First-principles data

## Ca-doped orthorhombic Pbcn HfO2 with 3.12% of cation sites doped and charge-compensating O vacancies on 1.56% of O sites, coherent with the (111) plane of the polar phase at +3% biaxial strain, in its own most stable orientation, one SQS supercell (Hf31CaO63)
r2SCAN+rVV10 results
CN_eff(Ca): 5.3
d_mean(Ca), bond length: 2.301 Å
CN_eff(Hf): 5.8
d_mean(Hf), bond length: 2.090 Å
CN_eff(O): 2.9
d_mean(O), bond length: 2.094 Å